First-principles data

Experiment gives YB4 (P4/mbm) a formation enthalpy of -261.7 kJ/mol (UB4 type, 298 K, reaction calorimetry with Pt). revTPSS predicts that tetragonal yttrium tetraboride (YB4) [No. 127] has a formation energy of -0.65 eV per atom.
Experiment gives Sb2S3 (Pnma) a formation enthalpy of -34.656 kcal/mol (antimonite, 298 K). PET-OMat (a learned potential that was trained on PBE), at its own relaxed structure and not DFT's gives orthorhombic antimony trisulfide a formation energy of -0.25 eV per atom.
optB86b-vdW gives triclinic KAg2SbS3 [No. 2] a formation energy of -0.48 eV per atom.
When MnWO4 (P2/c) is measured, the formation enthalpy is -1305 kJ/mol (monoclinic, 298 K). HSE06 predicts that monoclinic manganese tungstate (MnWO4) [No. 13] has a formation energy of -2.16 eV per atom.